{"compound": "ZnBe7O8", "space_group": "P-42m", "method": "r2SCAN", "shear modulus μ [GPa]": 133, "E [GPa]": 330}
{"compound": "KCoIr2Te8", "space_group": "#2", "method": "r2SCAN", "shear modulus μ [GPa]": 17, "E [GPa]": 43}
{"compound": "HfMo2O8", "space_group": "#163", "method": "r2SCAN+rVV10", "shear modulus μ [GPa]": 19, "E [GPa]": 49}
{"compound": "CaZn3Sb8O16", "space_group": "P2", "method": "r2SCAN+rVV10", "shear modulus μ [GPa]": 23, "E [GPa]": 58}
{"compound": "Mg2InH", "space_group": "#129", "method": "r2SCAN", "shear modulus μ [GPa]": 19, "E [GPa]": 50}
{"compound": "CuCo4O5", "space_group": "#2", "method": "r2SCAN+U+rVV10", "shear modulus μ [GPa]": 74, "E [GPa]": 197}
{"compound": "Sc2GaGeO2", "space_group": "#115", "method": "PBEsol", "shear modulus μ [GPa]": 45, "E [GPa]": 118}
{"compound": "Si4BC4P", "space_group": "#160", "method": "r2SCAN", "shear modulus μ [GPa]": 196, "E [GPa]": 449}
{"compound": "HfTiNb2", "space_group": "F-43m", "method": "PBEsol", "shear modulus μ [GPa]": 16, "E [GPa]": 47}
{"compound": "Cu5ZnPt2O8", "space_group": "#65", "method": "r2SCAN+U", "shear modulus μ [GPa]": 33, "E [GPa]": 92}
{"compound": "Zr4AlN2", "space_group": "Cmcm", "method": "r2SCAN", "shear modulus μ [GPa]": 99, "E [GPa]": 249}
{"compound": "Cs3GaOS2", "space_group": "#14", "method": "r2SCAN", "shear modulus μ [GPa]": 9, "E [GPa]": 25}
{"compound": "KNbTe2", "space_group": "#157", "method": "r2SCAN+rVV10", "shear modulus μ [GPa]": 26, "E [GPa]": 65}
{"compound": "LiN3", "space_group": "Pa-3", "method": "r2SCAN", "shear modulus μ [GPa]": 23, "E [GPa]": 57}
{"compound": "KSb", "space_group": "Pnma", "method": "r2SCAN", "shear modulus μ [GPa]": 8, "E [GPa]": 21}
{"compound": "La16As2O16Te3Se2", "space_group": "#12", "method": "r2SCAN+rVV10", "shear modulus μ [GPa]": 30, "E [GPa]": 78}
{"compound": "NbCoPb", "space_group": "#216", "method": "r2SCAN", "shear modulus μ [GPa]": 68, "E [GPa]": 177}
{"compound": "Y6N5", "space_group": "#12", "method": "r2SCAN", "shear modulus μ [GPa]": 102, "E [GPa]": 247}
{"compound": "RbTe2O6", "space_group": "R-3m", "method": "r2SCAN", "shear modulus μ [GPa]": 72, "E [GPa]": 178}
{"compound": "YAl2C2", "space_group": "#164", "method": "r2SCAN", "shear modulus μ [GPa]": 129, "E [GPa]": 305}
{"compound": "Cd11Ge2Te11", "space_group": "#25", "method": "r2SCAN+rVV10", "shear modulus μ [GPa]": 14, "E [GPa]": 39}
{"compound": "Bi4O4I3Cl", "space_group": "#38", "method": "r2SCAN+rVV10", "shear modulus μ [GPa]": 22, "E [GPa]": 54}
{"compound": "Lu2O2(O2)", "space_group": "#14", "method": "r2SCAN", "shear modulus μ [GPa]": 75, "E [GPa]": 196}
{"compound": "Zn5Sn3VN9", "space_group": "#4", "method": "r2SCAN", "shear modulus μ [GPa]": 69, "E [GPa]": 180}